DFT results

1. K$_{2}$TcI$_{2}$Cl$_{4}$ (space group No. 12): r2SCAN+rVV10 electron mass 26° off the [101] direction 4.3 m0, m$_{e}$*[010] 7.4 m0, electron mass 6° off the [10$\bar{1}$] direction 9.3 m0
2. Bi(SH)S (space group No. 62): r2SCAN+rVV10 m$_{e}$*[010] 0.23 m0, electron effective mass along c 0.72 m0, electron m* (∥ a) 1.0 m0
3. KCaCl$_{3}$ (potassium calcium chloride) (space group No. 63): r2SCAN+rVV10 electron m* (∥ a) 0.52 m0, m$_{e}$*[010] 1.0 m0, electron effective mass along c 2.0 m0
4. RbFe$_{2}$AuCl$_{8}$ (space group No. 2): r2SCAN+U+rVV10 electron mass 4° off the [110] direction 14 m0, electron mass 3° off the [1$\bar{1}$0] direction 50 m0